Calculated properties

Task: estimate the an estimate of Ce³⁺'s light (r2SCAN+U ΔSCF and a learned potential's force constants, scaled to measurement) result for LiGdSi2N4 (Pca21).
Answer: predicted energy of the 5d–4f luminescence of Ce³⁺ 2.07 eV

Task: estimate the an estimate of Ce³⁺'s light (r2SCAN+U ΔSCF and a learned potential's force constants, scaled to measurement) result for lanthanum oxyiodide (LaOI) (P4/nmm, no. 129).
Answer: predicted energy of the 5d–4f luminescence of Ce³⁺ 3.07 eV

Q: What does an estimate of Ce³⁺'s light (r2SCAN+U ΔSCF and a learned potential's force constants, scaled to measurement) give for strontium thioaluminate (SrAl<sub>2</sub>S<sub>4</sub>) (C2/c, no. 15)?
A: The predicted energy of the 5d–4f luminescence of Ce³⁺ is 2.87 eV.

Q: What does an estimate of Ce³⁺'s light (r2SCAN+U ΔSCF and a learned potential's force constants, scaled to measurement) give for CaGeN<sub>2</sub> (I-42d, no. 122)?
A: The predicted energy of the 5d–4f luminescence of Ce³⁺ is 2.67 eV.